Computed values

crystal; symmetry; theory; largest longitudinal piezoelectric stress constant [C m⁻²]; longitudinal d_max [pC/N]; maximum shear piezoelectric coefficient d [pC/N]; hydrostatic charge coefficient dh (absolute value) [pC/N]; highest longitudinal piezoelectric coefficient g [mV m/N]; highest electromechanical coupling constant K² (thickness mode) [%]
NaGe3P3; Pmc2_1, #26; r2SCAN; 0.35; 9.7; 14.3; 1.3; 95.9; 2.3
SnGeS2; Pmn21; r²SCAN+rVV10 and r²SCAN; 0.75; 21.4; 22.9; 10.6; 108; 4.6